| formula | symmetry | system | theory | remark | harmonic average of the effective mass of holes over crystal directions [m₀] |
|---|---|---|---|---|---|
| SnGe4STe4 | R3m | biaxially strained by -1.5% in the (11-20) plane | GGA-PBE | doubtful | 0.086 |
| TiNiSi | F-43m | - | rev-vdW-DF2 | - | 1.154 |